Computed values

LaIrPH [P4/nmm]; r²SCAN; states at the Fermi level per eV per atom of its element (La 5d): 0.29; states at the Fermi level per eV per atom of its element (La 4f): 0.060; states at the Fermi level per eV per atom of its element (Ir 5d): 0.21; states at the Fermi level per eV per atom of its element (P 3p): 0.18; states at the Fermi level per eV per atom of its element (H 1s): 0.010
Tl3Mn2Br8 [No. 12]; r2SCAN+U+rVV10; states at the Fermi level per eV per atom of its element (Tl 6s): 0.20; states at the Fermi level per eV per atom of its element (Tl 6p): 0.021; states at the Fermi level per eV per atom of its element (Mn 3d): 0.33; states at the Fermi level per eV per atom of its element (Br 4p): 0.39
VW2Mo5 [No. 139]; r²SCAN; states at the Fermi level per eV per atom of its element (V 3d): 0.52; states at the Fermi level per eV per atom of its element (W 5d): 0.28; states at the Fermi level per eV per atom of its element (Mo 4d): 0.42
Ti8C5O3 [R-3m]; r²SCAN; states at the Fermi level per eV per atom of its element (Ti 3d): 0.60; states at the Fermi level per eV per atom of its element (C 2p): 0.078; states at the Fermi level per eV per atom of its element (O 2p): 0.086
Ba2Mg4InGe3 [No. 115]; r²SCAN; states at the Fermi level per eV per atom of its element (Ba 5d): 0.30; states at the Fermi level per eV per atom of its element (In 5s): 0.11; states at the Fermi level per eV per atom of its element (In 5p): 0.55; states at the Fermi level per eV per atom of its element (Ge 4s): 0.022; states at the Fermi level per eV per atom of its element (Ge 4p): 0.46
ScIrSn2 [No. 63]; r²SCAN; states at the Fermi level per eV per atom of its element (Sc 3d): 0.81; states at the Fermi level per eV per atom of its element (Ir 5d): 0.30; states at the Fermi level per eV per atom of its element (Sn 5s): 0.036; states at the Fermi level per eV per atom of its element (Sn 5p): 0.14
Y4IrZn3 [No. 123]; r²SCAN; states at the Fermi level per eV per atom of its element (Y 4d): 0.88; states at the Fermi level per eV per atom of its element (Ir 5d): 0.57; states at the Fermi level per eV per atom of its element (Zn 3d): 0.017
Nd2Cu2Cd [No. 127]; r²SCAN; states at the Fermi level per eV per atom of its element (Nd 5d): 1.43; states at the Fermi level per eV per atom of its element (Cu 3d): 0.086; states at the Fermi level per eV per atom of its element (Cd 4d): 0.013